First-principles data

DFT-PBE run on Ga5AlSb3P3 [Cm] finished: enthalpy of mixing ΔH_mix from the Cm end members Ga5AlSb6 and Ga5AlP6 = 50.84 meV/atom